Computed values

r2SCAN predicts that H at the Σ5 (210)[001] symmetric tilt grain boundary in fcc Al (most stable interstitial site, one solute atom per 0.89 nm²) (remark: this method missed its lab check) has an energy change on moving the solute from an interstitial site in bulk Al to the segregation site of -0.36 eV.